Formula; Space group; Case; Functional; Result
intermetallic TaMo₂(110); P4/mmm; 6.7 Å thin film; WC; work function 4.5 eV
Pt2SeS2Te; P1; -; optB88-vdW; theoretical band gap 0.0 eV
Sc4Ir2Au; R-3m; Hf substituting for Sc (11-fold site), 1 in 16; DFT-LDA; density of states within about 0.4 eV of the Fermi level 0.603 states/eV per atom
calcium lanthanum tin oxide CaLa₂SnO₆; R-3; niobium dopant on a tin site (Nb_{Sn}), on 1 of 4 sublattice sites; AM05; "net spin moment of the cell 1 μB; largest spin moment on one atom 0.537 μB"
Ag3TeS3; P21/m; P substituting for S (site 3 of 3), 1 in 12; vdW-DF-cx; density of states within about 0.4 eV of the Fermi level 0.206 states/eV per atom
potassium barium tantalum oxide K₂BaTa₃O₉; P-3m1; zirconium dopant on a tantalum site (Zr_{Ta}) (site 2 of 2), on 1 of 6 sublattice sites; r2SCAN meta-GGA; substitution energy -1.9 eV
CGeHfZr; P-6m2; neutral zirconium on the hafnium site (Zr_{Hf}), vs. pure elements, 32 atoms/cell; DFT (PBEsol); defect formation energy 0.0 eV
intermetallic Au₂Cu₂SnBi; I4mm; nickel dopant on a gold site (Ni_{Au}) (next to 1 Au, 4 Bi, 4 Cu and 1 Sn), on 1 of 10 sublattice sites; DFT-LDA; density of states within about 0.4 eV of the Fermi level 0.352 states/eV per atom
intermetallic La₂Rh₂In(100); P4/mbm; 11.4 Å thin film; HSE12; density of states within about 0.2 eV of the Fermi level 0.430 states/eV per atom
rock-salt SnTe; Fm-3m; tantalum dopant on a tin site (Ta_{Sn}), on 1 of 16 sublattice sites; MACE-MPA-0 (machine-learned potential); substitution energy 1.6 eV
zirconium ruthenium silicide Zr₂Ru₁₂Si₇; P-6; -; r2SCAN meta-GGA; "lattice constant a 9.445 Å; lattice constant c 3.887 Å"
La2CoAl8; P4/mmm; neutral Al vacancy (site 3 of 3), 33-atom cell, from the pure elements; r2SCAN meta-GGA; defect formation energy 1.7 eV